crystal & space group & system & method & remark & result \\
\hline
electron-impact ion-pair formation from gas-phase SbH$_{2}$(NiPr$_{2}$) yielding SbH$_{2}$⁻ and rearranged NiPr$_{2}$⁺ & - & - & CCSD(T)//ωB97X-D3(BJ) & not checked against measurements & thermodynamic threshold energy at 0 K 5.34 eV \\
interstitial Rh in amorphous TeO$_{2}$ & - & charge 0, mean over cells & r2SCAN+rVV10 on r2SCAN geometries & not checked against measurements; a learned potential made the glass; a lower path may be missing & ΔE‡ for 10 Å migration from the lowest-energy site 2.09 eV \\
HfO$_{2}$ on Si(001) with an interfacial SiO$_{2}$ layer & - & O atom (bonded to 2 Si at 1.60 Å with an angle of 152°; 2.6 Å from the defect's centre; 2.9 Å into the amorphous SiO2 from the SiO2/HfO2 interface nearest the channel's upper face) at interstitial O (charge 0; 1.1 Å into the amorphous SiO2 from the Si/SiO2 interface at the channel's upper face) in a stack & r2SCAN ΔSCF on HSE06 geometries & atoms' shifts narrowly missed their lab check; one small model of the interface; atoms move off their sites & O 1s core-level shift relative to the same atom in the defect-free structure -0.01 eV \\
Ga3AlP4 & P-43m & Pt on Al's site, an ordered alloy, in the growth that favours it most, with chemical potentials relative to the elements of -1.29 eV for Pt and -0.95 eV for Al & r2SCAN with HSE06 band edges & not checked against measurements & charge-state +2 formation energy (E$_{F}$ at the VB maximum) 1.87 eV; charge-state +1 formation energy (E$_{F}$ at the VB maximum) 1.95 eV; charge-state -2 formation energy (E$_{F}$ at the VB maximum) 5.41 eV; charge-state -3 formation energy (E$_{F}$ at the VB maximum) 7.59 eV \\
adsorbed niobium cluster of 5 atoms on clean GaAs(110) & - & lowest flat-lying form & r2SCAN+rVV10 & the flat form isn't level & minimum Nb-Nb interatomic distance in the cluster 2.56 Å; shortest bond length to surface As 2.57 Å; Bader net charge on the supported cluster (positive = electron-deficient) 3.16 e; μ$_{spin}$(cluster), Hirshfeld 2.5 μB; energy to detach the cluster from the support with its shape held frozen (positive if bound) 13.77 eV \\
TaB$_{2}$ (tantalum diboride) & P6/mmm, no. 191 & diffusion of interstitial carbon, at the highest saddle for diffusion in three dimensions, C next to 3 B & r2SCAN meta-GGA & the real crystal is probably full of vacancies, unlike this ideal one; rough, from a coarse k-mesh & relaxation volume ΔV$_{rel}$ 10.8 Å3 \\
amorphous Ga-Zn oxide (Ga:Zn = 1:1) & - & O atom (bonded to 2 Ga and 1 Zn; 2.63 Å from the defect) at an O vacancy holding two H (charge 0; as two H on metals; the missing O was bonded to 2 Ga and 1 Zn; nearest metals Ga at 1.8 Å, Zn at 2.0 Å, Zn at 3.0 Å, Zn at 3.1 Å and Ga at 3.2 Å) & r2SCAN meta-GGA & such values missed their lab check; a learned potential made the glass; includes a lasting rearrangement of the glass & ¹⁷O QCC (C_Q) 5.50 MHz; EFG asymmetry parameter η 0.29 \\
Al(CH$_{3}$)$_{2}$(ads) → Al(CH$_{3}$)(ads) + CH$_{3}$(ads) on NiAl(100) with Al termination & - & - & r2SCAN+rVV10//rev-vdW-DF2 & this method puts whole depositions too far uphill & energy of reaction with all species adsorbed separately -0.79 eV \\
bare Ge(100) in the p(2×2) buckled-dimer reconstruction & - & C atom (in C2H5; bonded to 2 H and C, and to Ge of the surface) of reacted AlEt3 (split into C4H10Al (on Ge) and C2H5 (on Ge)), coverage 0.78 per nm² & HSE06 ΔSCF on r2SCAN+rVV10 geometries & not checked against measurements; other products may be lower & C 1s BE shift from C bound to 2 H, C and Al in gas-phase TEAl -0.77 eV \\
the aqueous cleavage of the Si-O bond of Si(OH)2F-OSi(OH)3 (a cluster model of SiO2) by H3PO4 & - & 4 further explicit waters, etchant at 1 mol/L, associative path & PBE0-D3(BJ)/SMD//B3LYP-D4 & this method missed its lab check & Gibbs free energy of the reactant complex relative to the separated reactants at 25 °C -0.8 kJ mol⁻¹; first transition-state free energy with respect to infinitely separated reactants (silicon–oxygen bond formation and hydrogen transfer, 25 °C) 28.8 kJ mol⁻¹; Gibbs energy change from the separated reactants to the first intermediate (adduct) at 25 °C 19.1 kJ mol⁻¹; Gibbs free energy of the second transition state (H transfer) relative to the separated reactants at 25 °C 51.2 kJ mol⁻¹; second-intermediate free energy referenced to the free reactants (adduct, 25 °C) 54.0 kJ mol⁻¹; Gibbs free energy change from the isolated reactants to transition state 3 (silicon–oxygen bond scission) at 25 °C 55.3 kJ mol⁻¹ \\
RuCp2 adsorbed on 4H-SiC(000-1), with one H on each top C atom & - & coverage 1.02 per nm², intact & r2SCAN+rVV10 & - & Bader net charge on the adsorbed molecule or its fragments -0.01 e; E$_{vac}$(after adsorption) − E$_{vac}$(before adsorption) -0.08 eV \\
Mn at the Σ9 (114)[1-10] symmetric tilt grain boundary in fcc Rh & - & substituting for Rh, 3.26 solute atoms per nm² & GGA-PBEsol & - & magnetic moment of the Mn solute 3.60 μB \\
monoclinic HfO2 & P21/c & Al on Hf's site next to Lu on Hf's site, charge -1, spin 1/2, about C1 symmetry, nucleus: O with 3 Hf at 2.04 to 2.13 Å, 4.92 Å from the atom with the most spin & DD-PBE0 on HSE06 geometries & this charge is never the stable one; the sign means little, as η is near 1 & ¹⁷O quadrupole coupling constant -0.63 MHz \\
V$_{2}$AlC (vanadium aluminum carbide) & P6$_{3}$/mmc, no. 194 & diffusion of interstitial boron, in the slowest direction, along [001] & RPBE + harmonic transition-state theory on rescaled r2SCAN geometries and vibrations & not checked against measurements; most of the impurity would be trapped at vacancies, so a measured diffusivity would be lower & base-10 logarithm of the diffusivity D (m²/s) at 100 °C -40.0; base-10 logarithm of the diffusivity D (m²/s) at 400 °C -24.7; base-10 logarithm of the diffusivity D (m²/s) at 800 °C -17.7; activation energy for diffusion from the Arrhenius slope at 400 °C 2.53 eV; log10 of the diffusion pre-exponential factor D$_{0}$ (m²/s) at 400 °C -5.8 \\
cubic aluminum antimonide & - & titanium substituting for aluminum, charge -1, 2 unpaired electrons & GGA-PBEsol & its small supercell probably lowers the symmetry & titanium–antimony distance for the 4 closest antimony neighbors 2.70 Å; Ti–Sb stretching force constant for the 4 nearest Sb neighbors 5.7 eV/Å² \\
Ni (nickel) & Fm$\bar{3}$m, no. 225 & in shear on (111) along [-1-12], other stresses relaxed & GGA-PBEsol & not checked against measurements; in PBEsol an instability sets in before the peak & engineering shear strain at peak shear stress 24.5 % \\
an O vacancy near the interface of HfO2 on Si(001) & - & 2.7 Å into the amorphous HfO2 from interface 1, the upper (001) face of Si against HfO2, total charge 0, reaction: the O vacancy + H2 → 2 H on its cations & r2SCAN meta-GGA & one path at one site in one model; the start was held apart, and is no minimum; the H2 is bound to the site; not checked against measurements & reaction energy (negative = exothermic) -2.09 eV \\
Ge substituting for Si near the a-SiO$_{2}$/a-InGaZnO$_{4}$ interface & - & 2.4 Å into the amorphous SiO2 from interface 2, at a site bonded to 4 O & r2SCAN meta-GGA & one site in one model; shallow levels aren't counted & only stable charge state within the gap of amorphous InGaZnO$_{4}$ 0.00 e \\
bare MgO(100) & - & one impact of a neutral 25 eV H atom, incident along the normal, on a line that passes 1.09 Å from O at the top and 1.11 Å from Mg at the top, slab at 0 K, depths below the host's highest atom, negative above it & r2SCAN molecular dynamics & one trajectory, not a mean & shortest projectile–atom distance in the 0.1 fs snapshot 3.29 Å; shortest projectile–atom distance in the 1 fs snapshot 2.71 Å; shortest projectile–atom distance in the 1.9 fs snapshot 2.15 Å; shortest projectile–atom distance in the 2.9 fs snapshot 1.63 Å; shortest projectile–atom distance in the 3.8 fs snapshot 1.22 Å; shortest projectile–atom distance in the 4.8 fs snapshot 1.00 Å \\
rutile germanium dioxide & P4$_{2}$/mnm, no. 136 & osmium substituting for germanium, charge 0, spin 1, about D2h symmetry, nucleus: O with 2 Ge at 1.88 Å and 1 Os at 1.95 Å, 1.95 Å from the atom with the most spin, mean of 2 alike & PBEsol on HSE06 geometries & - & ¹⁷O A$_{iso}$ 1.91 MHz; ¹⁷O anisotropic HFCC A$_{aniso}$ (A∥ = A$_{iso}$ + 2A_aniso) -5.49 MHz; ¹⁷O quadrupole coupling constant 6.89 MHz; Voronoi spin population of the atom 0.109 electrons \\
bixbyite scandium oxide & - & ruthenium substituting for scandium, on the 8a site with 6 O neighbours at a mean 2.12 Å, in the growth that favours it most, with chemical potentials relative to the elements of 0 eV for Ru and -6.96 eV for Sc & r2SCAN with HSE06 band edges & an unsure finite-size correction; not checked against measurements & charge-state +4 formation energy (E$_{F}$ at the VB maximum) -4.28 eV \\
conversion of adsorbed CH$_{3}$CH$_{2}$I to adsorbed C$_{2}$H$_{5}$ plus adsorbed iodine on Ir(111) covered beforehand by 1.9 hfac per nm² & - & 1.61 nm² cell, hfac: hexafluoroacetylacetonate & optB88-vdW//rev-vdW-DF2 & the same calculation in rev-vdW-DF2 missed its lab check on clean surfaces' barriers; the clean surface's cell may differ in width; further bonds break past the saddle & TS energy shift, covered minus clean surface, gas-referenced -0.07 eV \\
substitutional Ag on the Ru site in amorphous Ru$_{72}$B$_{28}$ & - & mean over sites & r2SCAN meta-GGA & this method missed its lab check; a learned potential made the glass; some hops differ from the host atom's; only 2 sites gave a value; sites were chosen for an easy hop of the host's atom & activation energy of the vacancy hop relative to that of Ru itself (difference in barriers minus vacancy binding) -0.88 eV \\
an O vacancy near the interface of SiO2 on the polar faces of 4H-SiC (model 3) & - & 4.4 Å into the amorphous SiO2 from interface 2, the C face, (000-1), of 4H-SiC against SiO2, at a site bonded to 2 Si & HISS & one site in one model; shallow levels aren't counted & equilibrium defect charge for any Fermi-level position in the band gap of 4H-SiC 0.00 e \\